| formula | space group | case | experiment | functional | result |
|---|---|---|---|---|---|
| tetragonal Cd | I4/mmm, tetragonal | (001) face, 13.1 Å thick film | Cd (phase not stated): mean surface energy = 0.67 J/m² (573 K) | PET-OMat-S (machine-learned potential) | E_surf 0.61 J/m2 |
| Cs4CdPb3Br12 | Im-3m | - | - | DFT-r2SCAN | calculated density 4.638 g/cm^3; mean nearest-neighbour distance 3.122 Å; lattice parameter a 11.68 Å; average bond length from Pb to its 6 closest atoms 2.958 Å; average bond length from Cd to its 6 closest atoms 2.805 Å |
| cubic Ag₃AsS₄ | P-43m, cubic | - | - | DFT-r2SCAN | lattice parameter a 5.665 Å |
| wurtzite InAs | - | (11-20) face, 4.3 Å thick film | InAs (F-43m): surface energy = 0.43 J/m² (single crystal, (110) face, indentation) | DFT-r2SCAN | E_surf 0.44 J/m2 |